| Formula | Symmetry | Functional | E_f [eV per atom] |
|---|---|---|---|
| UHCl6 | P-1, no. 2 | r²SCAN+rVV10 | -1.62 |
| Ba3NpZr2O9 | P-3m1, no. 164 | r2SCAN | -3.52 |
| benitoite-type KCdP3O9 | - | r2SCAN | -2.28 |
| Ca2Ni4ZnGa3 | P-4m2 | r2SCAN | -0.39 |
| LaNi3Si2 | P6_3/mmc, no. 194 | r2SCAN | -0.69 |
| Cu4Zn3Ga | P4/mmm, no. 123 | r2SCAN | -0.10 |
| LiLaPH | P4/nmm, no. 129 | r2SCAN | -1.14 |
| C11H10N2O5 | P-1, no. 2 | r²SCAN+rVV10 | -0.24 |
| CoNi3Si4 | Pm | r2SCAN | -0.47 |
| C9H9BrCuN5 | P-1, no. 2 | r²SCAN+rVV10 | 0.03 |
| Fe5Pt6Al | Cmmm | r2SCAN | -0.46 |
| C18H8Cl2F3N5O2 | P-1, no. 2 | r²SCAN+rVV10 | -0.14 |
| TlCuNpSe3 | Cmcm, no. 63 | r²SCAN+rVV10 | -1.05 |
| TaNi4B2 | Cmmm | r2SCAN | -0.39 |
| RaSrMgP2 | Cmc2_1, no. 36 | r²SCAN+rVV10 | -1.19 |
| Ca3HfNb3N8 | R-3m, no. 166 | r2SCAN | -1.38 |
| Rb3Pr2TbS6 | C2/m | r²SCAN+rVV10 | -2.13 |
| Ni2Pt | P-1, no. 2 | r2SCAN | -0.08 |
| Zn2In2Sn | P4/mbm, no. 127 | r2SCAN | 0.12 |
| Ir4GeSi3 | Pm | r2SCAN | -0.62 |
| AgPt2S4 | P2/m, no. 10 | r2SCAN | -0.40 |
| Pb3Po2At2 | C2/m, no. 12 | r²SCAN+rVV10 | -0.41 |
| CaMgMo2O8 | I-4m2, no. 119 | r2SCAN | -2.52 |
| TaCrGaC | P-3m1 | r2SCAN | -0.33 |